Simulation summary

Calculations on a Ca atom occupying a Ni lattice site in dinickel silicide (Ni2Si) (Pnma, #62) (the lowest of the inequivalent sites, rich limits set by the pure elements or spontaneous vacancies, ignoring other compounds) with RPBE on r²SCAN geometries (remark: not checked against measurements) yield a heat of solution of bulk calcium at the Ni-rich limit of 2.49 eV and a heat of solution of bulk calcium at the Si-rich limit of 1.72 eV.

Calculations on an As atom occupying an O lattice site in alpha-alumina (R-3c, #167) (net spin 0 μB at charge +3 and 1 μB at charge +2, in a metastable form at charge +3) with HISS (remark: it has rearranged away from the named sites; one charge is never the lowest (negative U); such values missed their lab check) yield a relaxation energy in charge state +3, from the equilibrium geometry of charge state +2 of 2.18 eV, an electron–phonon coupling strength (Huang–Rhys factor) in charge state +3, from the geometry of charge state +2 of 45, an effective phonon energy ħΩ in charge state +3, along the +3/+2 configuration coordinate of 43 meV, a relaxation energy in charge state +2, from the equilibrium geometry of charge state +3 of 2.49 eV, an electron–phonon coupling strength (Huang–Rhys factor) in charge state +2, from the geometry of charge state +3 of 66 and an effective phonon energy ħΩ in charge state +2, along the +3/+2 configuration coordinate of 34 meV.

With rev-vdW-DF2, we obtain for the reaction Ir(cod)Cp(g) + 69/4 O2(g) → Ir(s) + 13 CO2(g) + 17/2 H2O(g) (cod: 1,5-cyclooctadiene) (remark: this method missed its lab check, putting depositions too far uphill) an electronic energy of reaction of -72.23 eV, a Gibbs free energy of reaction at 200 °C and 1 bar partial pressure of each gas of -73.93 eV, a Gibbs free energy of reaction at 300 °C and 1 bar partial pressure of each gas of -74.37 eV and a Gibbs free energy of reaction at 400 °C and 1 bar partial pressure of each gas of -74.82 eV.

Calculations on a vacancy on the Ga site near the interface of Al2O3 and In0.5Ga0.5As (110) (5.0 Å into the In0.5Ga0.5As from interface 1, the upper (110) face of In0.5Ga0.5As against Al2O3, at a site bonded to 4 As) with HSE06 (remark: one site in one model; the defect moves or rebonds away from this site) yield a net spin magnetic moment in charge state 0 of 1 μ_B, a R_min(As-As) across the vacancy (charge 0) of 2.48 Å and a largest Hirshfeld atomic magnetic moment, on As, in charge state 0 of 0.25 μ_B.

Calculations on an O atom (neighbours Ga at 1.90 Å (which has 6 O), Ga at 1.92 Å (5 O), Zn at 2.09 Å (4 O), Ga at 2.13 Å (6 O)) in gallium zinc oxide (amorphous, 5 Ga per 1 Zn) (defect-free, quenched sample 7, 1 eV broadening, energy scale calibrated to ZnO's measured peak) with r²SCAN with a full core hole (remark: such values missed their lab check; a learned potential made the glass) yield an O K-edge absorption onset at a cross section of 0.25 Mb of 532.71 eV, an O K-edge absorption centroid position in the 528–548 eV window of 539.12 eV, a X-ray absorption peak energy Ep (O K edge, 1st of 2 peaks) of 534.7 eV and an O K-edge NEXAFS peak energy (2nd peak out of 2) of 540.0 eV.

Calculations on an O atom (bonded to 3 Ga; 3.27 Å from the defect) at interstitial H (charge -1; as a hydroxyl; nearest metals Ga at 2.5 Å, Ga at 2.6 Å, In at 2.8 Å, In at 3.0 Å and In at 3.1 Å) in indium gallium oxide (amorphous, 1 In per 2 Ga) with HSE06 on r²SCAN geometries (remark: such values missed their lab check; a learned potential made the glass; metals trap two of the electrons, and in HSE06 such forms are almost never as stable as charge +1; includes a lasting rearrangement of the glass) yield a ¹⁷O NMR quadrupolar coupling parameter C_Q of -3.35 MHz.

Calculations on a Ga atom (bonded to 4 O; 3.62 Å from the defect) at an O vacancy (charge +2; the missing O was bonded to 2 Ga and 1 Zn; nearest metals Ga at 1.9 Å, Zn at 2.2 Å, Zn at 3.3 Å, Zn at 3.5 Å and Zn at 3.5 Å) in amorphous Ga-Zn oxide (Ga:Zn = 1:5) with LAK on r²SCAN geometries (remark: such values missed their lab check; a learned potential made the glass; includes a lasting rearrangement of the glass) yield a quadrupole interaction constant C_Q of the ⁷¹Ga nucleus of 18.4 MHz.

Calculations on Br substituting for one Si atom at a depth of 3.8 Å in Co/Si-terminated CoSi2(110) with r²SCAN+rVV10 on rescaled rev-vdW-DF2 geometries (remark: the same calculation in rev-vdW-DF2 missed its lab check on pure metals) yield a ΔE for host + HBr(g) → host with Br replacing one Si + ½ H2(g) + Si(s) of 3.70 eV.